Cu2HgSnSSe3 (Aem2) | r2SCAN meta-GGA | density of states within about 0.4 eV of the Fermi level: 0.136 states/eV per atom | energy relative to the Cm order: 32.01 meV/atom
Ge3Bi2Te6 (R3m), +1.5% uniaxial strain along [11-20], other dimensions held | HSE06 hybrid DFT | density of states within about 0.4 eV of the Fermi level: 0.161 states/eV per atom